First-principles data

triclinic Bi2O2(SO3) in P1 by r²SCANh → cell volume per atom 14.5 Å^3/atom